Simulation summary

Task: estimate the r²SCAN result for Na16W5Mo3O32 (P-43m) (metal: Na, role: anode).
Answer: average voltage vs. Na down to 0.05 V 0.91 V, specific capacity Q for Na at potentials ≥ 0.05 V 123 mAh/g and volumetric change when discharged against sodium to a 0.05 V cut-off 4 %